Simulation summary

W2MoTaN4 (P3m1), -2.4% uniaxial strain along [1-100] / SevenNet-l3i5 (machine-learned potential) / volume: 10 Å3/atom